According to LDA, orthorhombic AlInGa2As3Sb [Amm2] (+4.5% biaxial strain in the (001) plane) has a lowest Γ-point phonon frequency excluding acoustic modes (imaginary reported as negative) of 34.93 cm-1.
According to HSE06, trigonal In2Ga2PAs3 [P3m1] (at 4 GPa) has a calculated band gap of 0.7 eV.
At the r2SCAN+D3(BJ) level, rhombohedral CdHg2Zn2S5 [R3m] shows a calculated band gap of 0.9 eV.
According to LDA, HfCo2Cu [P4/mmm] (on the lattice of HfRh2Cu) has a lowest Γ-point phonon frequency excluding acoustic modes (imaginary reported as negative) of 106.3 cm-1.
According to r2SCAN, trigonal GaB3N3As [P3m1] has a volume per atom of 9 Å³ per atom.
According to PBEsol, TiGeO4 [Pmma] (2 + 2 superlattice) has a volume per atom of 11 Å³ per atom.
At the LDA level, tetragonal BCl [P4_2/nmc] shows a calculated smallest direct gap of 2.913 eV.
According to SevenNet-0 (machine-learned potential), tetragonal Ru2CoPtNi2Al6 [I4mm] has a bulk modulus K of 180 GPa.